Compound; Symmetry; Functional; Theoretical smallest direct gap [eV]
Be2CdZnTe4; P3m1; PBEsol; 1.368
BPO₄; F-43m; WC; 6.942